Computed values

compound	symmetry	case	functional	result
AgCuNi12Pd2	No. 65	-	DFT (r2SCAN)	V/N 12 A^3/atom
Ti6C5S	No. 12	at p = 9 GPa	DFT-PBEsol	theoretical Eg 0.0 eV
Ga2MnMo3C2	No. 156	-	DFT-PBEsol	magnetization M 0.2 Bohr magnetons per atom
MnTe	P63/mmc	+2% biaxial strain in the (0001) plane, other dimensions held	DFT (LDA)	magnetization M 0.0 Bohr magnetons per atom